Relaxed structures from a DFT study of Ge on Y's site next to interstitial O in Y2O3 (Ia-3)

They can include metastable forms and reference structures, such as a clean host or a free molecule. Learned potentials proposed many of the starting structures, and made any amorphous part.

A periodic cell (GeO97Y63, charge +1), relaxed in r2SCAN:
161
Lattice="0 -10.6089 -10.6089 10.6089 0 10.6089 -10.6089 -10.6089 0" pbc="T T T"
O -1.598 -11.895 -9.456
O -4.142 -14.31 -9.34
O -6.578 -17.087 -8.996
Y -7.952 -18.581 -7.955
Y -4.961 -15.918 -7.958
Y -2.652 -13.272 -7.959
Y -0.346 -10.62 -7.949
O -6.587 -14.764 -6.918
O -4.031 -11.785 -6.916
O 1.277 -9.465 -6.904
O -6.452 -19.648 -6.579
O -4.147 -17.529 -6.58
O -1.159 -12.228 -6.579
O -9.012 -17.2 -6.464
O -3.699 -14.647 -6.469
O -1.616 -9.336 -6.464
Y -5.308 -13.269 -5.651
Y -0.008 -7.966 -5.648
Y -2.655 -16.258 -5.303
Y -7.964 -15.577 -5.313
Y -2.658 -10.959 -5.311
Y 2.657 -10.273 -5.3
Y -5.307 -18.568 -4.959
Y 0 -13.255 -4.958
O -3.711 -9.31 -4.177
O -3.701 -19.939 -4.133
O -6.92 -17.192 -4.132
O -1.61 -14.633 -4.147
O 1.611 -11.879 -4.143
O -1.188 -6.887 -4.057
O -1.17 -17.52 -4.03
O -6.48 -14.307 -4.039
O -4.152 -12.211 -4.033
O 1.167 -8.987 -4.024
O -4.042 -17.07 -3.696
O -9.364 -14.753 -3.716
O 1.272 -14.744 -3.684
O -1.274 -11.763 -3.696
O 4.026 -9.448 -3.688
Y -5.66 -15.91 -2.656
Y -7.988 -13.258 -2.677
Y -4.955 -10.597 -2.664
Y -2.653 -7.952 -2.663
Y -0.345 -5.313 -2.662
Y -2.664 -18.547 -2.635
Y -0.355 -15.904 -2.646
Y -2.659 -13.26 -2.643
Y 2.652 -13.249 -2.644
Y 0.344 -10.601 -2.65
Y 5.644 -10.608 -2.644
Y 2.662 -7.953 -2.632
O -1.286 -20.046 -1.6
O 1.277 -17.066 -1.603
O -4.057 -14.749 -1.606
O -6.602 -11.75 -1.634
O 4.029 -11.764 -1.601
O -1.27 -9.43 -1.612
O 1.292 -6.423 -1.585
O -1.172 -14.298 -1.265
O -9.461 -12.21 -1.273
O 1.164 -12.205 -1.268
O -4.136 -8.989 -1.284
O 6.451 -9.015 -1.264
O -1.157 -3.701 -1.306
O -1.588 -17.157 -1.19
O -6.977 -14.632 -1.214
O 3.699 -14.641 -1.166
O -3.712 -11.864 -1.176
O 6.913 -11.892 -1.164
O 1.607 -9.32 -1.152
O 4.156 -6.891 -1.204
O -1.6 -6.577 -1.174
Y -5.386 -13.24 -0.421
Y -0.016 -18.549 -0.34
Y 5.301 -13.263 -0.341
Y 0.019 -7.939 -0.335
Y 2.655 -16.261 0.005
Y -2.677 -15.598 0.012
Y -7.971 -10.945 0.001
Y 2.659 -10.931 0.011
Y -2.65 -10.268 -0.006
Y 7.957 -10.274 0.003
Y 2.704 -5.624 0.02
Y -2.652 -4.966 -0.004
Y 0.002 -13.265 0.34
Y -5.301 -7.961 0.347
Y -0.003 -2.663 0.334
Y 5.381 -7.939 0.376
O 7.122 -6.753 1.002
O 1.604 -14.645 1.159
O -3.957 -13.938 1.176
O -1.604 -11.883 1.189
O -6.902 -9.35 1.166
O 3.703 -9.286 1.178
O -3.692 -6.583 1.154
O 1.624 -4.035 1.161
O 1.163 -17.532 1.28
O -6.472 -12.22 1.259
O 4.142 -12.211 1.273
O -1.142 -8.983 1.272
O 9.455 -9.011 1.287
O 1.256 -6.904 1.285
O 5.653 -4.402 1.267
O -1.27 -14.764 1.625
O 1.279 -11.759 1.608
O -4.019 -9.462 1.609
O 6.586 -9.484 1.632
O -1.26 -4.159 1.596
O 1.286 -1.187 1.624
O 4.247 -6.375 1.878
Y 0.345 -15.927 2.648
Y -5.623 -10.629 2.641
Y -0.318 -10.574 2.647
Y 7.966 -7.953 2.594
Y 2.657 -2.661 2.612
Y 2.647 -13.264 2.652
Y -2.526 -13.236 2.733
Y 4.96 -10.623 2.657
Y -2.649 -7.951 2.653
Y 2.69 -7.955 2.708
Y 0.362 -5.31 2.659
Ge 5.401 -5.331 2.935
O -3.994 -11.798 3.731
O 1.297 -9.43 3.703
O -1.267 -6.458 3.692
O 9.29 -6.468 3.702
O 4.095 -4.325 3.698
O 6.188 -6.705 3.869
O 6.721 -4.166 3.855
O 1.145 -14.309 4.026
O 1.207 -3.698 4.032
O -1.114 -12.174 4.058
O -1.602 -9.325 4.146
O 4.16 -9.027 4.054
O 3.717 -1.34 4.147
O 3.686 -11.893 4.152
O 1.603 -6.578 4.17
Y -0.006 -7.951 4.976
Y 5.315 -2.65 4.956
Y -2.642 -10.923 5.33
Y 2.648 -10.272 5.316
Y 7.935 -5.635 5.268
Y 2.618 -4.983 5.357
Y 0.009 -13.251 5.653
Y 5.253 -7.956 5.657
O 8.922 -4.01 6.366
O 1.589 -11.874 6.462
O 3.677 -6.586 6.485
O 1.155 -9.001 6.59
O 4.144 -3.701 6.559
O 6.455 -1.623 6.566
O 6.567 -6.455 6.84
O -1.283 -11.769 6.928
O 4.028 -9.429 6.913
Y 0.328 -10.598 7.968
Y 2.638 -7.96 7.98
Y 4.957 -5.304 7.961
Y 7.946 -2.65 7.959
O 6.579 -4.157 8.993
O 4.153 -6.914 9.338
O 1.592 -9.328 9.467
